DFT results

Compound  Symmetry  Method  Theoretical electronic band gap [eV]
RbICl₂  P2₁/c  DD-RSH-CAM with spin-orbit coupling  4.82
LiYMo₂O₈  P1̄  HSE  4.70